Calculated properties

Compound  Symmetry  Case  Theory  Result
monoclinic H5O2F  P21, no. 4  -  r2SCAN+rVV10  density 1.26 g/cc; decomposition energy (negative if stable) 19 meV/atom; atomization energy per atom 3.52 eV/atom
monoclinic In11LuP12S48  P2, no. 3  spin polarization neglected  r2SCAN+rVV10  average volume per atom 24.1 Å3/atom